Simulation summary

Formula; Symmetry; Case; Theory; Remark; Result
shandite-type Pd3Pb2S2; -; uniaxial [11-20] strain of +2%, laterally clamped; DFT (PBEsol); -; "strain energy E_s 1.967 meV/atom; uniaxial stress (+ tensile, − compressive) 1.618 GPa"
Fe7Co; P2/m; +1.6% (100) biaxial strain; DFT (PBE); doubtful; strain energy E_s 5.615 meV/atom